Mg7Fe4O8(OH)10 (Cm, #8)
functional: r2SCAN+rVV10
formation energy from the elements: -1.95 eV/atom